Computed values

formula	symmetry	system	functional	remark	result
reactant complex of the gas-phase reaction Si(CH3)2(N(CH3)2)2 + B(OH)(OSiH3)2 → Si(CH3)2(N(CH3)2)(OB(OSiH3)2) + HN(CH3)2	-	singlet; second reactant: a molecular model of boron's hydroxyl; surface modeled: silica	ωB97X-D3(BJ)	-	Si–N separation for the bond that undergoes scission in the reaction 1.77 Å; Si–N Mayer BO (bond cleaved in the reaction) 0.91; H–O separation for the bond that undergoes scission in the reaction 1.00 Å; H–O Mayer BO (bond cleaved in the reaction) 0.84; d(Si–O) for the bond formed by the reaction 3.84 Å; Si-O Mayer bond order (bond formed by the reaction) 0.00
one C atom filling a single Al vacancy 2.1 Å beneath the Al/Ni-terminated (110) facet of NiAl	-	C relaxes off the site	rev-vdW-DF2	this method missed its lab check on pure metals; metastable, as a structure with a displaced host atom lies lower	C-on-Al formation energy E_form (chemical potentials: gas-phase CH₄ − 2 H₂ for C, elemental solid for Al) 4.60 eV
reaction CH₃C(O)OOH + SiH(OH)₃ → CH₃COOH + Si(OH)₄ in aqueous solution	-	undissociated molecules at 1 mol/L in pure water, no explicit solvent	ωB97M-V/C-PCM//B3LYP-D4	checked against only a few measurements	Gibbs free energy of reaction at 25 °C -444.7 kJ mol⁻¹
reaction MoO2(acac)2(g) + 9 H2(g) → Mo(s) + 5 C2H4(g) + 6 H2O(g)	-	acac: acetylacetonate	rev-vdW-DF2	this method missed its lab check, putting depositions too far uphill	electronic energy change of the reaction, ΔE 1.50 eV; Gibbs free energy of reaction at 200 °C and 1 bar partial pressure of each gas 0.76 eV; Gibbs free energy of reaction at 300 °C and 1 bar partial pressure of each gas 0.37 eV; Gibbs free energy of reaction at 400 °C and 1 bar partial pressure of each gas 0.01 eV
the gas-phase reaction Ti(NH2)3(NMe2) → Ti(NH2)2(NMe2) + NH2	-	-	a collision-limit estimate on r2SCAN-D4//PBE0-D3(BJ)	not checked against measurements	log₁₀ of the upper-bound high-pressure-limit rate coefficient in s⁻¹ at 200 °C -21.5; log₁₀ of the upper-bound high-pressure-limit rate coefficient in s⁻¹ at 300 °C -14.6; log₁₀ of the upper-bound high-pressure-limit rate coefficient in s⁻¹ at 400 °C -9.7
a-Si₂N₂O surface with 1.7 NH₂ nm⁻², 3.4 OH nm⁻² and 3.4 NH nm⁻²	-	reaction N-H* + MoF6 → N-MoF5* + HF, 1.18 nm² cell	rev-vdW-DF2//r2SCAN+rVV10	r2SCAN+rVV10 missed its lab check on barriers; its edge-sharing tetrahedra may be unusually reactive; one patch of a glass that a learned potential made; the slab has a lower form	saddle-point energy relative to the isolated reactants 0.08 eV
aqueous cleavage of the Ti-N bond of Ti(OOH)(OH)2-NHTi(OH)3 (a cluster model of titanium nitride in peroxide) by F⁻	-	3 further explicit waters, etchant at 1 mol/L, a path on which the metal first binds the new group	ωB97M-V/SMD//B3LYP-D4	this method missed its lab check; the metal has fewer neighbors than in many solids, so may react far more easily than its film; the metal may hold too few waters; ωB97M-V's barriers on metals are below measured ones; forms with a further bridge, which can be much lower, were left out	gas-phase ΔE_el part of the activation Gibbs energy at 25 °C -168.2 kJ mol⁻¹; implicit solvation term in ΔG‡ (25 °C) 96.5 kJ mol⁻¹; zero-point correction to the Gibbs free energy barrier at 25 °C 32.7 kJ mol⁻¹; thermal enthalpy contribution to the Gibbs free energy of activation at 25 °C -12.1 kJ mol⁻¹; ΔG‡ − ΔH‡ at 25 °C (entropic term, −TΔS‡) 84.2 kJ mol⁻¹
w-aluminum nitride	-	phosphorus atom occupying a nitrogen lattice site, neutral, 1e20 defects/cm³, averaged over directions	HSE06 (partly with r2SCAN force constants) + T-matrix and Boltzmann transport	the same calculation in r2SCAN missed its lab check	lattice contribution to thermal conductivity at 300 K including boundary scattering with L_b = 20 nm 29.4 W m-1 K-1; lattice contribution to thermal conductivity at 300 K including boundary scattering with L_b = 100 nm 62.6 W m-1 K-1; lattice contribution to thermal conductivity at 300 K including boundary scattering with L_b = 1000 nm 111 W m-1 K-1
gaseous GaEt⁺	-	doublet, cation of: ethylgallium	ωB97X-D3(BJ)	-	ZPE correction 1.719 eV; lowest vibrational frequency in the harmonic approximation 150 1/cm; highest harmonic vibrational frequency 3181 1/cm
fragmentation pathway [C₂HF₅]⁺ → CHF₂CF₂ + [F]⁺ (gas phase)	-	parent molecule: pentafluoroethane	ωB97M-V//ωB97X-D3(BJ)	not checked against measurements	energy of dissociation at 0 K 10.95 eV
Σ59 (553)[1-10] symmetric tilt grain boundary in diamond-cubic Si	-	-	r²SCAN	may depend on the cell's size	distance of closest approach between Si atoms 2.29 Å
4H-SiC	P63mc	As on Si's site next to a vacancy of C, on the hexagonal site of C and the hexagonal site of Si, net spin 1 μB at charge +2 and 0 μB at charge +1	r²SCAN	such values missed their lab check	E_rel (q = +2, from the q = +1 geometry) 0.42 eV; Huang–Rhys factor for lattice relaxation after the charge-state change +1 → +2, evaluated in charge state +2 9.3; ħΩ (charge +2, +2/+1 configuration coordinate) 38 meV; E_rel (q = +1, from the q = +2 geometry) 0.41 eV; Huang–Rhys factor for lattice relaxation after the charge-state change +2 → +1, evaluated in charge state +1 8.8; ħΩ (charge +1, +2/+1 configuration coordinate) 39 meV
In-Ga-Zn oxide (amorphous, 1:2:1 metal atomic ratio)	-	O atom (bonded to 1 In and 2 Ga; 3.60 Å from the defect) at an O vacancy (charge 0; the missing O was bonded to 1 Ga and 3 Zn; nearest metals Zn at 1.5 Å, Zn at 1.6 Å, Zn at 1.6 Å, Ga at 2.7 Å and In at 3.5 Å)	LAK on r2SCAN geometries	such values missed their lab check; a learned potential made the glass	¹⁷O C_Q 4.94 MHz
Pt substituting for one Cu atom at a depth of 1.8 Å in Cu(100)	-	-	RPBE on rescaled rev-vdW-DF2 geometries	the same calculation in rev-vdW-DF2 missed its lab check on pure metals	formation energy of substitutional Pt on the Cu site (referenced to the elemental solids) -0.54 eV; segregation energy relative to the equivalent site 5.4 Å below the surface (negative if this site is favored) 0.06 eV
iridium (Ir)	Fm-3m, #225	vacancy-mediated jump of one Cu solute atom into an adjacent vacant Ir site, 2.72 Å jump with fractional vector 0, 0.5, 0.5	GGA-PBEsol	not checked against measurements	activation barrier for the jump 0.89 eV
amorphous Si₃N₄ with surface densities of 4.3 NH₂ and 4.3 NH per nm²	-	dimethylbis(methylcyclopentadienyl)hafnium adsorbed, 2.33 nm² cell, gas at 10 Pa	transition-state theory on HSE06-D3(BJ)//r2SCAN+rVV10	not checked against measurements; one patch of a glass that a learned potential made; the slab has a lower form	lg θ_eq for molecular adsorption at 250 °C, with no reactions considered -5.2
the gas-phase reaction MoCl(NMe2)4 → MoCl(NMe2)3 + NMe2	-	-	PBE0-D3(BJ)	-	reactant Mo-N distance to the leaving group 1.966 Å; overall Wiberg-Mayer bond order between the leaving ligand and the rest of the complex 0.92; compliance-based force constant of the bond that breaks 296 N/m; Bader charge of the leaving ligand in the reactant -0.40 e; non-ZPE-corrected dissociation energy to fragments in their unrelaxed geometries 346 kJ mol⁻¹
2H-molybdenum(IV) sulfide	-	iodine atom occupying a sulfur lattice site	HSE	this method missed its lab check on levels	PL FWHM (300 K, hole capture, initial charge 0) 0.22 eV
Pca2_1 HfO₂:Y with 6.25% Y on the cation sublattice and 1.56% compensating plus 1.56% uncompensated V_O on the O sublattice	-	stress-free, one quasi-random Hf30Y2O62 cell, single domain, axis 1 the long one and 3 along the polarization as counted from fluorite	DFT-LDA	not checked against measurements	piezoelectric coefficient d33 -3.1 pm/V; piezoelectric coefficient d31 -0.5 pm/V; piezoelectric coefficient d32 -1.9 pm/V; piezoelectric coefficient d15 -1.0 pm/V; piezoelectric coefficient d24 8.4 pm/V; thin-film piezoelectric coefficient d33,f along c, substrate-clamped -3.99 pm/V
Ga₂O₃ with an amorphous structure	-	O atom (bonded to 3 Ga; 3.30 Å from the defect) at an O vacancy (charge +2; the missing O was bonded to 3 Ga; nearest metals Ga at 1.9 Å, Ga at 2.0 Å, Ga at 2.1 Å, Ga at 2.7 Å and Ga at 2.9 Å)	HSE06 on r2SCAN geometries	such values missed their lab check; a learned potential made the glass	¹⁷O C_Q 6.31 MHz
hydrogenated amorphous silicon carbide (SiC:H) with 42% H (modelled as Si40C44H60)	-	reaction Si-Si + HCl → Si-Cl + H-Si of one molecule with one Si-Si bond, at one 2.39 Å bond picked as typical, with the attacked Si bonded to 1 H, 2 C and 1 Si, and the leaving Si to 2 C and 2 Si at angles of 95°, 115° and 130° to the bond	transition-state theory on r2SCAN+rVV10	not checked against measurements; the glass is a bond-switching model; may be several orders of magnitude too high; the highest of 2 saddles; no tunnelling or back reaction	log10(k/s⁻¹) at 25 °C, with the molecule already next to the bond -18.6; log10 of the rate in s⁻¹, normalized per bond, at the equilibrium gas loading for 1 bar and 25 °C -33.3
amorphous InGaZnO₄ quenched at 3 K/ps	-	O atom (neighbours In at 2.08 Å (which has 5 O), In at 2.10 Å (4 O), In at 2.17 Å (6 O); 2.85 Å from the defect) at an O vacancy (charge 0; the missing O was bonded to 1 In, 1 Ga and 2 Zn; nearest metals Ga at 1.7 Å, Zn at 1.7 Å, In at 2.6 Å, Zn at 2.8 Å and Ga at 3.7 Å)	r2SCAN ΔSCF	not checked against measurements; a learned potential made the glass	O 1s core-level shift (CLS) from the mean O binding energy in the pristine film -0.51 eV
cadmoselite (cadmium selenide)	-	lithium atom occupying a cadmium lattice site, with the pure elements as reservoirs	HSE	not checked against measurements	defect formation energy with E_F halfway between the VBM and CBM -0.13 eV; favored charge state for the Fermi level at the gap center -1 e; charge-state +1 formation energy (E_F at the VB maximum) 0.38 eV; charge-state -1 formation energy (E_F at the VB maximum) 0.66 eV
sodium–molybdenum neutral-atom pair in isolation	-	lowest electronic state found, relative to the separate atoms	scalar-relativistic CCSD(T)	not checked against measurements	interaction energy at a separation of 0.6 Å 514.1 eV; interaction energy at a separation of 0.7 Å 299.3 eV; interaction energy at a separation of 0.8 Å 187.3 eV; interaction energy at a separation of 0.9 Å 124.5 eV; interaction energy at a separation of 1 Å 84.57 eV; interaction energy at a separation of 1.1 Å 57.62 eV
Cu₂O(100) with 5.6 bridging OH/nm² (model of native copper oxide)	-	reaction O-H* + Ru(C6H6)(chd) → O-Ru(chd)(C6H6·H)* (Ru(C6H6)(chd) = (benzene)(1,3-cyclohexadiene)ruthenium), 1.43 nm² cell	r2SCAN+rVV10	-	length of the new H-C bond in the product 1.09 Å; length of the new Ru-O bond in the product 2.15 Å
Ge(100)-(2×1), with one H on each dimer atom	-	band of the C-H stretch of CH2 bonded to C and N (mixed with the symmetric C-H stretch of CH3 bonded to N; antisymmetric C-H stretch of CH2 bonded to C and N; the lower in wavenumber of 2 such; one mode per cell) at the reacting site after the step Ge-H* + Hf(NEtMe)4 → Ge-Hf(NEtMe)3* + HNEtMe, 1.3 nm² cell	rev-vdW-DF2	the product may have lower forms	harm. freq. 2868 1/cm
bare Ru(0001)	-	reaction [C4H9S]* + MoO2Cl2 → Cl* + [C4H9S]MoO2Cl* at a full inhibitor layer of butanethiol (bound by BuSH → C4H9S* + ½ H2; 5.7 per nm²), 1.57 nm² cell	rev-vdW-DF2//r2SCAN+rVV10	not checked against measurements	adsorbed-product state energy with respect to the isolated reactants -0.67 eV
non-crystalline HfO₂ with 6.7 surface OH groups per square nanometer	-	reaction [C11H19O2]* + HfCl4 → Cl* + [C11H19O2]HfCl3* at a full inhibitor layer of 2,2,6,6-tetramethyl-3,5-heptanedione (enol) (bound by Hthd + OH* → C11H19O2* + H2O; 1.7 per nm²), 1.19 nm² cell	ωB97M-V//r2SCAN+rVV10	not checked against measurements; in the adsorbed product the ligand only bridges to the surface; one patch of a glass that a learned potential made	adsorbed-product state energy with respect to the isolated reactants -1.49 eV
gas-phase reaction W(NMe2)6 + H2O → W(NMe2)5(OH) + HNMe2	-	-	ωB97M-V//PBE0-D3(BJ)	not checked against measurements; the barrier from the reactants' complex may be much higher	enthalpy of activation, ΔH‡, at T = 298 K for a single step, with separated reactants as the zero of enthalpy 194.0 kJ mol⁻¹; one-step Gibbs free energy barrier at 298 K and 1 bar relative to the separated reactants 243 kJ mol⁻¹; one-step Gibbs free energy barrier at 500 K and 1 bar relative to the separated reactants 275 kJ mol⁻¹; one-step Gibbs free energy barrier at 700 K and 1 bar relative to the separated reactants 307 kJ mol⁻¹
Al vacancy on the Lu-terminated (100) surface of C15 Al₂Lu	-	ideal cut, lowest-energy termination	GGA-PBEsol	the same calculation in r2SCAN missed its lab check on pure metals' adatoms; its lowest form is Lu vacancy plus Lu on Al's site; this ideal face wouldn't be stable in equilibrium	migration energy barrier ΔE_m for the faster of two perpendicular axes in the surface plane 1.30 eV; activation energy of diffusion, formation plus migration (along the faster of two perpendicular surface axes, stoichiometric crystal at 300 °C) 1.72 eV; migration barrier counted from the lowest metastable state on its path (along the faster of two perpendicular surface axes) 0.81 eV; E_m (slower of two perpendicular surface axes) 2.16 eV; activation energy of diffusion, formation plus migration (along the slower of two perpendicular surface axes, stoichiometric crystal at 300 °C) 2.57 eV; migration barrier counted from the lowest metastable state on its path (along the slower of two perpendicular surface axes) 1.66 eV
vacuum-separated ZrO₂ (110) slab containing 8 cation planes and constructed from the non-centrosymmetric orthorhombic structure (space group Pca2_1)	-	polar axis c, with 1 HCl taken up on each face per 37 Å² cell	one-shot HSE06 on r2SCAN+rVV10 orbitals and geometries	not checked against measurements	specific surface energy (mean of both faces, relative to the crystal and free HCl at 0 K) 0.5 J/m^2; excess energy over the bulk monoclinic (P21/c) polymorph and free HCl molecules at 0 K 193.2 meV per cation; total energy of the corresponding bulk phase relative to the bulk m-phase (P21/c) 62.4 meV per cation; energy of adsorption on the initially bare film, per HCl (negative when energetically favoured) -2.506 eV
gaseous AlCl(OH2)	-	name: aquachloroaluminium	ωB97X-D3(BJ)	-	Al partial atomic charge (Hirshfeld) 0.15 e; Cl partial atomic charge (Hirshfeld) -0.30 e; Hirshfeld charge on the aqua ligand 0.15 e